According to r2SCAN+rVV10, one N2 molecule on suspended monolayer 1H-MoS2 with a vacancy of one Mo atom and all six S atoms bonded to it (remark: r2SCAN+rVV10 missed its lab check on the few such cases measured; the empty opening is metastable; one such state, which may not be the lowest) has a chemisorbed-state energy referenced to the gas phase of -2.04 eV.

According to r2SCAN+rVV10, one O2 molecule on an unsupported monolayer of h-BN perforated by an N-centred four-atom vacancy cluster with 6 singly H-capped rim atoms (remark: r2SCAN+rVV10 missed its lab check on the few such cases measured) has a permeation TS energy (gas-phase reference) of 0.83 eV, an energy of the physisorbed state relative to the separated adsorbate and surface of -0.159 eV and a through-plane migration barrier (physisorbed state → TS) of 0.99 eV.